Nb2Mo2CN2 (Imm2)
functional: DFT-r2SCAN
mean atomic volume: 12 Å^3/atom

trigonal BaTiRuO$_6$ (P$\bar{3}$1m)
functional: DFT-r2SCAN
density of states within about 0.4 eV of the Fermi energy: 0.770 states/eV per atom

tetragonal LiAgCrO$_4$ (I$\bar{4}$), +1.2% [001] uniaxial strain
functional: DFT-PBEsol
mean atomic volume: 14 Å^3/atom

monoclinic C$_5$FeTe$_5$ (C2/c)
functional: TPSSh
calculated band gap: 1.1 eV

tetragonal Zr$_3$GeO$_8$ (I$\bar{4}$2m), +1.6% [001] uniaxial strain
functional: DFT-r2SCAN
energy relative to the unstrained structure: 2.274 meV atom⁻¹
uniaxial stress σ (positive in tension): 4.414 GPa

cubic SrBaHfVO$_6$ (F$\bar{4}$3m)
functional: TPSS
remark: doubtful: it includes the strain energy of another functional's geometry
heat of formation: -3.1 eV per atom

Ta$_2$GaC MAX phase (P6$_3$/mmc)
functional: MS2
density of states within about 0.2 eV of the Fermi energy: 0.373 states/eV per atom

rhombohedral Co$_2$Pd$_2$Ni$_3$ (R3m)
functional: EAM (force field)
remark: without LO-TO splitting
highest optical phonon frequency at Γ: 303 1/cm

rhombohedral chromium disulfide (R3m)
functional: PBEsol+DMFT
largest long-lived d-shell local moment in the paramagnetic state: 0.000 Bohr magnetons
largest instantaneous d-electron local moment: 1.943 Bohr magnetons

tetragonal LaAgPb$_2$Al (I$\bar{4}$m2), fixed LaAgGa$_2$Al cell
functional: BEEF-vdW
density of states within about 0.2 eV of the Fermi energy: 0.452 states/eV per atom

hexagonal La$_2$PtAs$_2$ (P6$_3$/mmc), (0001)-plane biaxial strain: +1.5%
functional: DFT-r2SCAN
strain perpendicular to the (0001) plane: -1.220 %

Pb3SnSeTe2S (Pmm2), +0.8% biaxial strain in the (001) plane
functional: DFT-PBEsol
energy relative to the unstrained structure: 1.016 meV atom⁻¹
average in-plane normal stress (+ tensile, − compressive): 0.709 GPa

orthorhombic AgNiCuAl (Pmmm)
functional: WC
density of states within about 0.2 eV of the Fermi energy: 0.421 states/eV per atom
⟨v$_F$⟩: 6.065 10⁵ m/s

tetragonal LaAu$_2$Li$_2$ (I4/mmm), (001)-plane biaxial strain: +0.8%
functional: CHGNet 0.3.0 (machine-learned potential)
remark: doubtful: it relaxed to a cell whose proportions differ from the given one's by over 8%
energy relative to the unstrained structure: 0.506 meV atom⁻¹
average in-plane normal stress (+ tensile, − compressive): 0.485 GPa

Hf2N2O (C2/m), -1% biaxial strain in the (001) plane
functional: DFT-r2SCAN
orientationally averaged effective hole mass (harmonic average): 0.957 m0
energy relative to the unstrained structure: 3.482 meV atom⁻¹
average in-plane normal stress (+ tensile, − compressive): -4.545 GPa

trigonal HfZr$_3$Pb$_2$As$_2$ (P3m1)
functional: DFT-r2SCAN
mean atomic volume: 23 Å^3/atom

orthorhombic diarsenic trisulfide (Pnma), fixed As$_2$Se$_3$ cell
functional: HSE06+D3(BJ)
calculated direct band gap: 1.676 eV
experiment: unstrained As2S3 (phase not stated): smallest direct gap = 2.9 eV (single crystal, optical absorption and reflectivity)

tetragonal samarium oxyfluoride (P4/nmm)
functional: SevenNet-l3i5 (machine-learned potential)
mean atomic volume: 13 Å^3/atom

tetragonal NbRu$_5$C$_4$ (P4/mmm)
functional: PET-OMat-S (machine-learned potential)
mean atomic volume: 11 Å^3/atom

trigonal WHfSSe$_2$Te (P3m1)
functional: SevenNet-l3i5 (machine-learned potential)
remark: doubtful: it includes the strain energy of another functional's geometry
heat of formation: -0.8 eV per atom

rhombohedral Ga$_2$SeTe$_2$ (R3m), fixed Sb$_2$SeTe$_2$ cell
functional: BEEF-vdW
remark: doubtful: a control may not isolate what it is meant to, or may not be quite as described
density of states within about 0.2 eV of the Fermi energy: 0.399 states/eV per atom

tetragonal Co$_2$Pt$_3$Ni$_2$ (I4mm)
functional: SOGGA
total magnetic moment per atom: 0.9 μ_B/atom

ZrO2 (Pbca)
functional: DFT (LDA)
remark: doubtful: it includes the strain energy of another functional's geometry
energy difference ΔE with respect to the P3121 phase: -412.3 meV atom⁻¹

orthorhombic Pt$_3$CuZn$_4$ (Cmcm)
functional: DFT-PBEsol
heat of formation: -0.5 eV per atom

orthorhombic IrCo$_6$Ni$_5$ (Cmmm), +1.5% [001] uniaxial strain
functional: DFT-HSE06
density of states within about 0.4 eV of the Fermi energy: 0.411 states/eV per atom
degree of spin polarisation around E$_F$: -44.55 %
largest atomic spin magnetic moment: 2.171 Bohr magnetons

cubic BaAsO$_3$ (Fm$\bar{3}$m)
functional: DFT-r2SCAN
mean atomic volume: 13 Å^3/atom

orthorhombic NiGeO$_3$ (Cmcm)
functional: vdW-DF-cx
density of states within about 0.2 eV of the Fermi energy: 0.119 states/eV per atom
degree of spin polarisation around E$_F$: -99.99 %
largest atomic spin magnetic moment: 1.551 Bohr magnetons

tetragonal TiPdSi$_2$ (P4/mmm), +2% equibiaxial strain in (001), other strain components zero
functional: DFT-r2SCAN
density of states within about 0.2 eV of the Fermi energy: 0.476 states/eV per atom
⟨v$_F$⟩: 4.514 10⁵ m/s
energy relative to the unstrained structure: 11.74 meV atom⁻¹
average in-plane normal stress (+ tensile, − compressive): 6.459 GPa

monoclinic MgCd$_3$Zn$_2$O$_6$ (Cm)
functional: DFT-r2SCAN
calculated band gap: 0.7 eV

orthorhombic K$_2$Cu$_2$TiSe$_4$ (C222)
functional: DFT-PBEsol
electron effective mass: 0.76 m0

trigonal Fe$_3$Al$_2$Ga (P$\bar{3}$m1)
functional: DFT (LDA)
density of states within about 0.2 eV of the Fermi energy: 1.091 states/eV per atom
degree of spin polarisation around E$_F$: -62.59 %
G$_H$: 112.8 GPa
polycrystalline Young's modulus (Hill): 286.5 GPa
stiffness matrix element C11: 389.2 GPa
stiffness matrix element C12: 132.7 GPa

rhombohedral lanthanum chromium oxide (R$\bar{3}$c), (10$\bar{1}$0)-plane biaxial strain: +3%
functional: DFT-PBEsol
largest atomic spin magnetic moment: 2.562 Bohr magnetons
energy relative to the unstrained structure: 10.39 meV atom⁻¹
average in-plane normal stress (+ tensile, − compressive): 6.770 GPa
experiment: unstrained LaCrO3 (Pnma): ordered moment = 2.45 μB (for Cr, 4.2 K)